RPBE//r²SCAN+rVV10 gives the etch step (*O)2Si(OH)2 + HF(g) → (*O)2SiF(OH) + H2O(g) (HF replacing OH) on amorphous SiO₂ (4.1 OH/nm²) (site with one Si atom initially bonded to four O atoms (1.60, 1.63, 1.64, 1.64 Å), 1.45 nm² surface cell) (remark: not checked against measurements; one patch of a glass that a learned potential made; one site of one small amorphous model; the surface is metastable, as it has a lower form) a reactant adsorption energy before reaction (negative means binding) of -0.47 eV.